AgInTeSe (Pmm2) by GGA-PBE => shear modulus (VRH average) 13.33 GPa, E_Hill 36.06 GPa, energy of mixing ΔE_mix (reference states: AgInTe2 and AgInSe2, both in space group P-4m2) 10.57 meV per atom, Hill-averaged Poisson ratio 0.352, polycrystalline P-wave velocity 3.251 km s⁻¹, polycrystalline transverse sound velocity 1.552 km s⁻¹
Al2SnO5 (Cmcm) by rigid-ion Morse (force field) => shear modulus (VRH average) 84.69 GPa, E_Hill 221.2 GPa, highest Γ-point phonon frequency of the simulation cell 930.0 cm⁻¹, Hill-averaged Poisson ratio 0.306, polycrystalline P-wave velocity 7.895 km s⁻¹, polycrystalline transverse sound velocity 4.175 km s⁻¹
TaW2Mo2 (Fmm2) by PET-OMAD-S (machine-learned potential) => shear modulus (VRH average) 93.97 GPa, E_Hill 251.2 GPa
BeGeAs2 (P3m1) by PET-MAD-S 1.6 (machine-learned potential) => shear modulus (VRH average) 47.11 GPa, E_Hill 114.7 GPa, c11 140.2 GPa, c12 40.67 GPa, c13 22.65 GPa, c33 155.2 GPa
Ti2BiAlO6 (R3) by SevenNet-0 (machine-learned potential) => shear modulus (VRH average) 47.34 GPa, E_Hill 128.4 GPa, c11 232.2 GPa, c12 123.9 GPa, c13 107.6 GPa, c33 198.6 GPa
Hf2Ti3CN4 (R-3m) by MACE-MPA-0 (machine-learned potential) => shear modulus (VRH average) 169.5 GPa, E_Hill 421.7 GPa, c11 498.8 GPa, c12 168.2 GPa, c13 161.8 GPa, c33 487.9 GPa
SnGeSi4 (P-1) by PET-OMat-S (machine-learned potential) => shear modulus (VRH average) 47.07 GPa, E_Hill 115.6 GPa, highest Γ-point phonon frequency of the simulation cell 487.9 cm⁻¹, energy of mixing ΔE_mix (reference states: GeSi2 and SnSi2, both in space group C2/m) 2.318 meV per atom, Hill-averaged Poisson ratio 0.228, Vickers hardness predicted by an empirical model 7.108 GPa
Hf5Nb3C8 (P4/mmm) by PET-OMat-S (machine-learned potential) => shear modulus (VRH average) 167.7 GPa, E_Hill 411.4 GPa, c11 474.0 GPa, c12 168.5 GPa, c13 109.7 GPa, c33 531.7 GPa
HFeSe2 (Pnnm) by PET-OMat-S (machine-learned potential) => shear modulus (VRH average) 69.13 GPa, E_Hill 171.0 GPa
Li4AlTaO6 (Amm2) by SevenNet-0 (machine-learned potential) => shear modulus (VRH average) 44.13 GPa, E_Hill 112.2 GPa
Al6PAs5 (Pm) by GFN1-xTB (tight binding) => shear modulus (VRH average) 29.36 GPa, E_Hill 77.05 GPa, highest Γ-point phonon frequency of the simulation cell 405.9 cm⁻¹, Hill-averaged Poisson ratio 0.312, Vickers hardness predicted by an empirical model 4.434 GPa, polycrystalline P-wave velocity 5.435 km s⁻¹
ScTiCN (R3m) by PET-OMAD-S (machine-learned potential) => shear modulus (VRH average) 164.9 GPa, E_Hill 393.7 GPa, c11 425.7 GPa, c12 104.5 GPa, c13 108.2 GPa, c33 433.4 GPa